| Crystal | System | Functional | Remark | Quadrupole coupling C_Q of ¹⁷O [MHz] |
|---|---|---|---|---|
| a-InGaZnO4 (cooling rate 270 K/ps) | O atom (bonded to 1 In, 1 Ga and 2 Zn; 3.69 Å from the defect) at an O vacancy holding one H (charge +1; as H on metal; the missing O was bonded to 2 In and 2 Ga; nearest metals Ga at 1.8 Å, In at 2.1 Å, Ga at 2.3 Å, In at 2.5 Å and In at 3.6 Å) | HSE06 on r2SCAN geometries | such values missed their lab check; a learned potential made the glass | 2.75 |